DD-RSH-CAM gives Mo at an interstitial site (Mo_i) in monoclinic B4C (boron carbide) (Cm) a shortest Mo–B separation, defect charge +2 of 1.93 Å, a shortest Mo–B separation, defect charge +1 of 1.95 Å, a shortest Mo–B separation, defect charge 0 of 1.95 Å, a shortest Mo–B separation, defect charge -1 of 1.97 Å, a shortest Mo–B separation, defect charge -2 of 1.96 Å and a shortest Mo–B separation, defect charge -3 of 1.96 Å.